* amorphous Ta2O5 with 4.7×10¹⁴ OH/cm², reaction O-H* + MoCl5 → O-MoCl4* + HCl at a full inhibitor layer of (dimethylamino)trimethylsilane (bound by SiMe3(NMe2) + H* → SiC3H9* + C2H7N; 3.9 per nm²), less one molecule per cell,, in-plane cell area 1.27 nm², pressure of the gas 10 Pa: transition-state theory on r2SCAN+rVV10 (remark: not checked against measurements; a product has no bond to the surface, and might desorb; a surface atom is drawn up, over an unknown barrier; from a constrained structure, not a true saddle; one patch of a glass that a learned potential made; the slab has a lower form; the true top may be higher; with estimated vibrations) log10 of the net rate per site in s⁻¹, ignoring competing reactions (250 °C) -9.0, log10 of the net rate per site in s⁻¹, ignoring competing reactions (400 °C) -7.1, log10 of the net rate per site in s⁻¹, ignoring competing reactions (550 °C) -5.9